A surface Hf atom (bonded to 7 O; 3.3 Å below the surface's top heavy atom; one of 2 alike) of amorphous HfO₂ surface at a coverage of 6.7 OH per nm² was studied in r2SCAN ΔSCF on r2SCAN+rVV10 geometries (remark: its lab check passed, but had no case like this; one small patch, and a learned potential made the glass; its calibration, in a metal, may not carry over; less sure for a transition metal in a compound), where its core-level Hf 4f7/2 binding energy (from the vacuum level, calibrated to one measured line) equals 20.74 eV.